First-principles data

r2SCAN meta-GGA predicts that the S_N substitutional at an N dangling-bond site with two Si and one Ga neighbour, near a Si3N4/polar-face GaN interface (Si3N4/GaN interface #1 (Ga-polar, (0001)), 1.4 Å on the amorphous Si3N4 side) (remark: one site in one model; shallow levels aren't counted) has a thermodynamically stable charge state for all Fermi levels in the GaN gap of 0.00 e. TASK gives the Al_Ga defect near the Al2O3-on-GaN(0001) interface (GaN side of interface 1, the Ga-face (0001) of GaN facing Al2O3, 3.5 Å in, 4 N neighbours) (remark: one site in one model; shallow levels aren't counted) a thermodynamically stable charge state for all Fermi levels in the GaN gap of 0.00 e. TASK gives Ga on Si's site near the interface of SiO2 on the polar faces of GaN (2.5 Å into the amorphous SiO2 from interface 1, the Ga face, (0001), of GaN against SiO2, at a site bonded to 4 O) (remark: one site in one model; shallow levels aren't counted) a thermodynamically stable charge state for all Fermi levels in the GaN gap of -1 e.